DFT results

- MgZn7Se8 [F-43m], substitutional sodium on the magnesium site (Na_{Mg}), an ordered alloy: DD-RSH-CAM (remark: this charge state isn't settled) closest sodium–selenium distance, charge state +1 2.54 Å, Δr(Na) from the lattice site, q = +1 0.73 Å, closest sodium–selenium distance, charge state 0 2.64 Å, Δr(Na) from the lattice site, q = 0 0.21 Å